DFT results

GeBi3SbS7 (space group P3m1), -3% biaxial strain in the (0001) plane by PBE → hole mass (harmonic mean over directions) 0.448 m_e
tetragonal Sn2YKO6 (space group P4/mmm, #123) by PBE → hole mass (harmonic mean over directions) 1.682 m_e
rhombohedral Bi2Sb2Se3STe2 (space group R3m, #160) by LDA → hole mass (harmonic mean over directions) 0.112 m_e, energy relative to the Pm order -0.990 meV/atom
orthorhombic ZrHf3O8 (space group Cmmm, #65), at 15 GPa by r2SCAN (remark: doubtful) → hole mass (harmonic mean over directions) 0.700 m_e
tetragonal SnZrSr2O6 (space group P4/mmm, #123) by r2SCAN (remark: doubtful) → hole mass (harmonic mean over directions) 1.166 m_e
tetragonal TaSbO5 (space group I4mm, #107), at 20 GPa by optB86b-vdW (remark: doubtful) → hole mass (harmonic mean over directions) 1.478 m_e
rhombohedral Sr2BN2Br (space group R-3m, #166), -2% biaxial strain in the (0001) plane by revPBE+D3(BJ) (remark: doubtful) → hole mass (harmonic mean over directions) 3.284 m_e
trigonal Al6P5As (space group P3m1, #156) by r2SCAN+rVV10 → hole mass (harmonic mean over directions) 0.408 m_e